First-principles data

Q: What does DFT (LDA) give for Mg2YCu9 [R-3m, No. 166]?
A: The density of states within about 0.4 eV of the Fermi level is 0.431 states/eV per atom.

Task: estimate the hybrid DFT (HSE06) result for TiNi3Zn2(10-10) surface [P-3m1, No. 164] (thickness t = 10.6 Å).
Answer: work function 3.88 eV